Formula & Space group & Case & Method & Remark & Result \\
\hline
Al2Ca & Fd-3m & interstitial Al & RPBE + transition-state theory with r2SCAN vibrations & the same calculation in r2SCAN missed its lab check on diffusion in compounds & log10 D$_d$ (D$_d$ in cm²/s, diffusivity of the defect itself, T = 300 °C) -3.7 \\
adsorbate-free W (110) facet & - & Cl atom (in Cl3Mo; bonded to Mo, and to 3 W of the surface) of the adsorbed product of the step MoCl4* → MoCl3* + Cl* (earlier: MoCl5 dissociates at its bond to Cl), surface coverage 0.88 nm⁻² & r2SCAN+rVV10 & the product may have lower forms & bonded Cl–Mo distance 2.48 Å; shortest Cl(adsorbate)–W(surface) bond length 2.62 Å; max. Cl-W bond length (adsorbate-substrate) 2.81 Å; vertical position with respect to the top non-H surface atom prior to adsorption 2.1 Å \\
I + Cs system (two neutral atoms in free space) & - & minimum-energy electronic state among those found & scalar-relativistic r2SCAN & - & energy separation of the two lowest-lying electronic configurations found at an internuclear distance of 1.2 Å 0.59 eV; energy separation of the two lowest-lying electronic configurations found at an internuclear distance of 1.3 Å 0.54 eV; energy separation of the two lowest-lying electronic configurations found at an internuclear distance of 1.4 Å 0.05 eV; energy separation of the two lowest-lying electronic configurations found at an internuclear distance of 1.5 Å 0.44 eV; energy separation of the two lowest-lying electronic configurations found at an internuclear distance of 1.6 Å 0.55 eV; energy separation of the two lowest-lying electronic configurations found at an internuclear distance of 2 Å 0.90 eV \\
COH on (110)-oriented tetragonal MoSi$_2$ with a mixed Mo/Si terminating layer & - & - & RPBE//rev-vdW-DF2 & the same calculation in rev-vdW-DF2 missed its lab check & formation energy w.r.t. CH$_4$(g) + H$_2$O(g) + H$_2$(g) 1.86 eV \\
gaseous BeBr2 & - & name: beryllium dibromide & binary-encounter-Bethe (BEB) theory on Hartree-Fock orbitals with an ωB97M-V threshold & not checked against measurements & peak electron-impact TICS 9.56 Å²; electron energy E$_{max}$ at peak ionization cross section 61 eV \\
O vacancy with added F near the amorphous HfO$_2$/amorphous SiO$_2$ interface & - & in the amorphous HfO$_2$, 0.3 Å away from interface 1 & HISS & one site in one model; its depth differs with its charge; the same calculation in HSE06 missed its lab check & E$_t$ − E$_v$ (+1/-1), a-HfO$_2$ 4.29 eV \\
Al$_8$Mo$_3$ & C2/m & r2SCAN-relaxed structure, b < a < c & LAK + Boltzmann transport with a constant mean free path & the same calculation in r2SCAN missed its lab check; its Fermi surface is small, so slight doping could change this greatly; it has a gap, or nearly one, in some functional, so may be no metal & apparent carrier concentration from the magnitude of the mean Hall coefficient at 295 K 0.0335 ×10²² cm⁻³; ratio of Hall mobility to mean free path (in nm) at 295 K 3.79 cm2/V·s \\
α-Al2O3 & R-3c & Pd on Al's site, net spin 1 μB at charge -2 and 0 μB at charge -3 & r2SCAN meta-GGA & - & ΔQ (-2/-3) 6.26 amu^½ Å; largest atomic displacement between the -2 and -3 charge states 0.58 Å \\
palladium at the [1$\bar{1}$0] tilt Σ3 (111) symmetric coincidence-site-lattice grain boundary in BCC Mo & - & Mo-site substitution at the site of greatest compression, GB area per solute 0.69 nm² & r2SCAN meta-GGA & this method missed its lab check & ΔE$_{seg}$ (bulk Mo substitutional reference, negative = exothermic segregation) -1.15 eV \\
clean (001) surface of monoclinic HfO$_2$ & - & ordered monolayer of the amine C8H19N (R-NH2 → RNH2*, R = octyl), molecular coverage 3.79 nm⁻², 1 per periodic cell & rev-vdW-DF2 & this kind of calculation missed its lab check; such tilts were far too large & chain tilt with respect to the substrate normal 50 ° \\
cubic Y$_2$O$_3$ & - & Ni incorporated on the Y sublattice, lowest-energy configuration for each charge state & HSE06 hybrid DFT & the supercell may bias an open shell's anisotropy; not checked against measurements & formation energy change ΔE$_{form}$ of the defect in charge state 0 for a -1.5% hydrostatic change in cell volume -191 meV; formation energy change ΔE$_{form}$ of the defect in charge state 0 for a +1.5% hydrostatic change in cell volume 175 meV; strain-induced change in formation energy of the defect in charge state 0, most favourable orientation, (001) biaxial strain of -2% -326 meV; strain-induced change in formation energy of the defect in charge state 0, most favourable orientation, (001) biaxial strain of +2% 118 meV; formation energy at -1% strain under [110] uniaxial stress relative to the unstrained crystal, charge state 0, energetically most favourable orientation -116 meV; formation energy at +1% strain under [110] uniaxial stress relative to the unstrained crystal, charge state 0, energetically most favourable orientation 6 meV \\
non-crystalline SiO$_2$ with 4.1 surface OH per nm² & - & reaction O-H* + O-GaMe2* → (O)2GaMe* + CH4 (later ligand exchange; following O-H* + GaMe3 → O-GaMe2* + CH4; the grafted Ga is bonded to one O and one OH of the surface), periodic surface cell, 1.45 nm² & rev-vdW-DF2//r2SCAN+rVV10 & not checked against measurements; one patch of a glass that a learned potential made & overall reaction energy, products separated -0.06 eV; energy change of reaction to the separated products at the most favorable site identified -0.17 eV; ΔE$_{rxn}$ (adsorbed products, before desorption) -0.21 eV; energy of desorption of the gaseous product 0.15 eV \\
O vacancy occupied by a single H atom in amorphous In-Ga-Zn-O (In:Ga:Zn = 3:1:2) & - & +1 charge state, H coordinated to one Zn (1.78 Å) and two In (1.96, 2.10 Å), nearest O 2.61 Å from H & r2SCAN meta-GGA & a learned potential made the glass; this method's wavenumbers just missed their lab check & highest harmonic vibrational frequency of H 1317 cm⁻¹; Bader net charge on hydrogen -0.47 e \\
gadolinium-doped Hf$_{0.5}$Zr$_{0.5}$O$_2$ in the polar Pca2_1 phase, Gd on 6.25% of cation sites with compensating V_O on 1.56% of O sites & - & (001) film, +3% biaxial strain, one Hf$_{15}$Zr$_{15}$Gd$_2$O$_{63}$ SQS & r2SCAN+rVV10 & not checked against measurements; 4f levels left out & computed band gap (counting any defect levels) 3.76 eV \\
gaseous InBr3(C2H4) & - & name: tribromo(ethylene)indium & PBE0-D3(BJ)//ωB97X-D3(BJ) & not checked against measurements & ionization energy without geometry relaxation 9.90 eV; IP_ad 9.39 eV; electron affinity (vertical) 0.76 eV; EA (adiabatic) 2.12 eV; anion VDE 3.28 eV \\
rutile MgF$_2$ & - & Cu interstitial & DD-RSH-CAM & - & d$_{min}$(Cu–F), q = +3 1.79 Å; d$_{min}$(Cu–F), q = +2 1.83 Å; d$_{min}$(Cu–F), q = +1 1.94 Å; d$_{min}$(Cu–F), q = -1 2.38 Å \\
Pb$_2$ZrTiO$_6$ & R3m & W incorporated on the Zr sublattice, each chemical potential set to the energy per atom of the pure element & rev-vdW-DF2 with HSE06 band edges & not checked against measurements & energy of defect formation with the Fermi level at the gap centre 2.97 eV; equilibrium charge state for a mid-gap Fermi level 2 e \\
adsorbate-free Ru (0001) facet & - & F atom (bonded to 3 Ru of the surface; one of 2 alike) of reacted F2 (split into 2 × F (on Ru)), surface coverage 0.99 nm⁻² & PBEsol ΔSCF on r2SCAN+rVV10 geometries & its lab check passed, but had no case like this; other products may be lower & F 1s core-level binding energy relative to E$_F$ (calibrated against one experimental peak) 683.31 eV \\
the aqueous cleavage of the Si-C bond of Si(OH)3-CH2SiH3 (a cluster model of SiC or SiCO) by H3PO4 & - & 3 further explicit waters, etchant at 1 mol/L, dissociative path & ωB97M-V/C-PCM//B3LYP-D4 & this method missed its lab check; in ωB97M-V/SMD it lies below a neighboring minimum, so is no barrier from that side & Gibbs free energy of the first transition state (H transfer) relative to the separated reactants at 25 °C 147.7 kJ mol⁻¹; relative free energy of TS2 at 25 °C (Si-C cleavage and H transfer, separated reactants taken as zero) 128.3 kJ mol⁻¹; ΔG(separated reactants → H-transfer TS3) at 25 °C 122.3 kJ mol⁻¹ \\
amorphous oxide with a metal composition of In:Ga:Zn = 10:1:1 & - & O atom (bonded to 3 In; 2.43 Å from the defect) at interstitial H (charge +1; as a hydroxyl; nearest metals In at 2.6 Å, In at 2.7 Å, In at 2.7 Å, Ga at 2.9 Å and In at 3.0 Å) & r2SCAN meta-GGA & such values missed their lab check; a learned potential made the glass & ¹⁷O NMR quadrupolar coupling parameter C_Q 5.59 MHz; electric-field-gradient (EFG) asymmetry η 0.28 \\
amorphous oxide with a metal composition of In:Ga:Zn = 1:3:2 & - & Ga atom (bonded to 4 O; to 5 O without the defect; 2.34 Å from the defect) at an O vacancy holding one H (charge +1; as H on metal; the missing O was bonded to 1 In and 3 Ga; nearest metals Ga at 1.6 Å, Ga at 2.3 Å, In at 2.4 Å, Ga at 2.5 Å and Ga at 3.1 Å) & r2SCAN meta-GGA & such values missed their lab check; a learned potential made the glass & ⁷¹Ga quadrupole coupling C_Q (eQV_zz/h) -13.6 MHz; electric-field-gradient (EFG) asymmetry η 0.89 \\
gas-phase Hf(O)H fragmenting into HfO and atomic hydrogen & - & - & CCSD(T)//ωB97X-D3(BJ) & not checked against measurements & bond dissociation energy at 0 K 2.09 eV \\
amorphous Si3N4 with 4.3 NH2 and 4.3 NH per nm² & - & Mo(CO)6 adsorbed on a full inhibitor layer of butylamine (bound by BuNH2 → C4H11N*; 1.7 per nm²), less one molecule per cell,, 1.16 nm² cell & transition-state theory on optB88-vdW//r2SCAN+rVV10 & not checked against measurements; one patch of a glass that a learned potential made; the slab has a lower form; with estimated vibrations & Arrhenius E$_a$ for molecular desorption at 250 °C 0.66 eV; base-10 logarithm of the rate constant for desorption of the intact molecule in s⁻¹ at 150 °C 8.6; base-10 logarithm of the rate constant for desorption of the intact molecule in s⁻¹ at 250 °C 10.1; base-10 logarithm of the rate constant for desorption of the intact molecule in s⁻¹ at 350 °C 11.1 \\
oxygen vacancy near the a-Hf$_{0.5}$Zr$_{0.5}$O$_2$/a-SiO$_2$ interface & - & 0.3 Å into the amorphous Hf0.5Zr0.5O2 from interface 1, total charge +1, reaction: H in the O vacancy → the vacancy + H on a nearby anion & HISS + transition-state theory with a kT/h prefactor & one path at one site in one model; an end point may not be fully relaxed; not checked against measurements & log10 k$_f$ (k$_f$ in s⁻¹, ZPE-corrected) at 125 °C -15.8; log10 k$_f$ (k$_f$ in s⁻¹, ZPE-corrected) at 400 °C -3.8 \\
SiFCH$_3$* → CH$_3$* + SiF* on Si-terminated C54-TiSi$_2$(111) & - & - & harmonic transition-state theory on r2SCAN+rVV10//rev-vdW-DF2 & the same calculation in rev-vdW-DF2 missed its lab check on barriers; the surface itself rearranges & base-10 logarithm of the forward reaction rate constant in s⁻¹ at 200 °C -3.3; base-10 logarithm of the forward reaction rate constant in s⁻¹ at 300 °C -0.6; base-10 logarithm of the forward reaction rate constant in s⁻¹ at 400 °C 1.3; log₁₀(k_−1/s⁻¹), reverse step, per site with θ = 1 for each reacting adsorbate, T = 300 °C 4.9 \\
amorphous In-Ga-Zn oxide (In:Ga:Zn = 5:1:6) & - & O atom (bonded to 1 In and 3 Zn; 2.72 Å from the defect) at an O vacancy holding two H (charge 0; as two H on metals; the missing O was bonded to 1 In and 3 Zn; nearest metals Zn at 1.9 Å, Zn at 1.9 Å, In at 2.1 Å, Zn at 2.2 Å and In at 3.6 Å) & r2SCAN meta-GGA & such values missed their lab check; a learned potential made the glass & ¹⁷O NMR quadrupolar coupling parameter C_Q -3.60 MHz; electric-field-gradient (EFG) asymmetry η 0.86 \\
wurtzite ZnO & - & Zn monovacancy paired with Ga incorporated on the Zn sublattice, q = 0, S = 1/2, approximately C1 symmetry & DD-PBE0 on HSE06 geometries & - & total spin population on the Ga atoms 0.00 electrons; total spin population on the O atoms 0.98 electrons; total spin population on the Zn atoms 0.02 electrons \\
Ga$_2$O$_3$ & R$\bar{3}$c & γ-line for a rigid shift of 1/3[01$\bar{1}$$\bar{1}$] on the (01$\bar{1}$2) plane, interplanar spacing 1.43 Å at the slip plane & r2SCAN meta-GGA & not checked against measurements & unstable stacking-fault energy, relaxed only along the normal 3548 mJ/m²; fractional slip displacement at the energy maximum, relaxed only along the plane normal 0.53; theoretical shear strength from the maximum slope of the γ-surface slip path, with relaxation only perpendicular to the slip plane 37.60 GPa \\
gas-phase oxidative-addition pathway from RhCl3 + NH3 to RhH(NH2)Cl3 & - & - & r2SCAN-D4 on a saddle from the learned potential OrbMol-v2 & not checked against measurements; DFT didn't confirm this saddle; a ground state's spin is unsure & electronic energy of the singlet transition state relative to the separated reactants 78.8 kJ mol⁻¹ \\
AlN with the flat-layer hexagonal structure, held unbuckled & - & relaxed lattice, no epitaxial constraint & r2SCAN+rVV10 & not checked against measurements & energy difference from the wurtzite phase, E − E$_{wurtzite}$ 217.4 meV per formula unit \\
(100)-oriented Si$_{0.5}$Ge$_{0.5}$ in the 2×1 dimer reconstruction with one chemisorbed H at every dimer atom & - & O atom (in CO; bonded to C) of reacted CO (inserted into a surface Ge-Si bond), surface coverage 0.82 nm⁻² & HSE06 ΔSCF on r2SCAN+rVV10 geometries & one random arrangement of the alloy; other products may be lower; less sure, as electrons probably drifted into a level that the hole pulls down & O 1s XPS binding energy referred to the vacuum level of the surface before adsorption and calibrated to a single measured peak 535.61 eV \\
gas-phase reaction Li(NEt2) → LiH + EtN=CHMe & - & - & r2SCAN-D4//PBE0-D3(BJ) & not checked against measurements & ΔH(298 K) of reaction 142.0 kJ mol⁻¹ \\